PW91 predicts that the BaSrRuO$_4$(100) surface (I4mm) (5.8 Å film) (remark: doubtful: it includes the strain energy of another functional's geometry) has an E$_{surf}$ of 1.03 J/m².

r²SCAN gives a neutral Ba vacancy (site 1 of 2) in Ba$_3$CaF$_4$Cl$_4$ (I4mm) (24-atom cell) an average displacement of first-nearest-neighbor atoms away from the defect site of 0.368 Å and a largest displacement of a host atom of 1.921 Å.

PBE gives the (110) surface of CuInAl (F-43m) (6.5 Å film) a WF of 4.27 eV.

r²SCAN gives neutral interstitial Zn in Hg$_2$ZnTeS$_2$ (Cm) (30-atom cell, from the pure elements) a ΔE$_f$ of 1.07 eV.

PBEsol gives the RuNiSi$_4$(101) surface (P4/mmm) (9.5 Å film) a WF of 5.03 eV.

r²SCAN gives TaNb$_2$MoAl$_{12}$ (Pmmm) a heat of formation of -0.42 eV atom⁻¹.

AM05 gives LaMnSi (P4/nmm) a net spin moment of 0.58 μB per atom. As measured, it has a saturation moment per atom of 0.08 μB (PbFCl type).

r²SCAN+D3(BJ) predicts that SrCaSbI (P4/mmm) has a VRH shear modulus G of 20.66 GPa, a Hill-averaged Young's modulus of 50.94 GPa, a C11 of 48.59 GPa, a C12 of 25.18 GPa, a C13 of 8.40 GPa and a C33 of 113.6 GPa.

SevenNet-l3i5 (machine-learned potential) predicts that ordered NiGe$_{0.5}$Si$_{0.5}$ (Pmc2$_1$) has a heat of formation of -0.40 eV atom⁻¹.

HSE06@PBE gives the SrSnMoO$_6$(11-20) surface (P312) (10.7 Å film) a VBM depth below vacuum of 8.24 eV.

PBE+D3(BJ) gives Sb$_2$SeSI$_2$ (Pmc2$_1$) a theoretical energy band gap of 1.30 eV.

r²SCAN gives the FeB-type manganese monoboride(001) surface (4.1 Å film) a mean density of states in a window of roughly ±0.2 eV centred on E$_F$ of 0.573 states/eV per atom, a spin polarization near E$_F$ of -47.48 % and a largest local magnetic moment (spin contribution) of 3.455 μB.